Calculated properties

## W(110)/a-HfO<sub>2</sub>/W(110) MIM structure with 6.2 added oxygen atoms per nm², model's only W atom bonded to eight W, one Hf and one O in the electrode in a stack
PBEsol on r2SCAN geometries results
remark: atoms' shifts narrowly missed their lab check; one small model of the interface; the stack has a lower, rebuilt form
W 4f ΔBE (initial state, ref. mean line inside the electrode): -0.26 eV